First-principles data

Within rev-vdW-DF2, *RuH2(PF3)4 → *RuH(PF3)4 + *H on Ru(0001) predosed with oxygen to 7.5 atoms nm⁻² (1.59 nm² cell) is found to have a Ru-H distance in the transition state (breaking bond) of 2.73 Å, a magnitude of the transition state's imaginary frequency (rigid slab) of 494 cm-1, a net Bader charge on the adsorbate in the transition state of -0.30 e and a zero-point correction to the forward barrier of 0.02 eV.